Computed values

[r2SCAN0] Rb2OsO2F4 in C2/m, neutral F vacancy, 36-atom cell: calculated gap between filled and empty levels = 2.276 eV, net spin moment of the cell = 1 μB, largest spin moment on one atom = 0.442 μB